| Compound | Case | Functional | Remark | Onset of the O K-edge absorption (where the cross-section reaches 0.25 Mb) [eV] | Centroid of the O K-edge absorption (over 528 to 548 eV) [eV] | Peak energy of the O K-edge absorption (1st of 3 peaks) [eV] | Peak energy of the O K-edge absorption (2nd of 3 peaks) [eV] | Peak energy of the O K-edge absorption (3rd of 3 peaks) [eV] |
|---|---|---|---|---|---|---|---|---|
| amorphous InGaZnO4 (cooled at 270 K/ps) | O atom (neighbours Ga at 1.88 Å (which has 4 O), Ga at 1.97 Å (5 O), In at 2.24 Å (5 O), In at 2.55 Å (6 O)), defect-free, quenched sample 3, 1 eV broadening, energy scale calibrated to ZnO's measured peak | r2SCAN with a full core hole | such values missed their lab check; a learned potential made the glass | 532.37 | 538.41 | 535.4 | 538.6 | 544.2 |